Formula  Symmetry  Theory  Heat of formation [eV atom⁻¹]
Rb$_2$Ni$_9$In$_8$Ga$_3$  R-3m  r2SCAN+rVV10  -0.22
KGaGeSe4  I-4  r2SCAN+rVV10  -0.72
Ba$_2$Ag$_2$Te$_3$  C2/m  r2SCAN meta-GGA  -1.25
Hf$_4$TlPbB$_6$  P3m1  r2SCAN meta-GGA  -0.78